Computed values

HSE gives Cs3In3As2 (R-3m) (on the lattice of Cs3In3P2) (remark: doubtful: the average over energy may be far from the value at the Fermi level itself, and can even change the other way) a DOS near EF (about ±0.2 eV) of 0.836 states/eV per atom.

DFT-LDA predicts that TaVN (P4/nmm) has a DOS near EF (about ±0.2 eV) of 0.476 states/eV per atom.

GGA-PBEsol gives MnNi6Ga (P-6m2) a DOS near EF (about ±0.2 eV) of 1.157 states/eV per atom, a spin polarization near the Fermi level of -25.45 % and a maximum local spin moment of 3.068 Bohr magnetons.

mBEEF predicts that Sc5Sb4S (Immm) has a DOS near EF (about ±0.2 eV) of 0.262 states/eV per atom.

HLE17 gives Ba2WInO6 (Fm-3m) (remark: doubtful: the average over energy may be far from the value at the Fermi level itself, and can even change the other way) a DOS near EF (about ±0.2 eV) of 0.894 states/eV per atom.

HSE06+D3(BJ) gives AsS (P63mc) a DOS near EF (about ±0.2 eV) of 0.703 states/eV per atom and a mean magnitude of the group velocity on the Fermi surface of 4.352 10⁵ m/s.

M06-SX gives CaAu4In2 (I4/mmm) a DOS near EF (about ±0.2 eV) of 0.236 states/eV per atom.

r²SCAN+SOC gives V2PdLi (P4/mmm) a DOS near EF (about ±0.2 eV) of 0.887 states/eV per atom.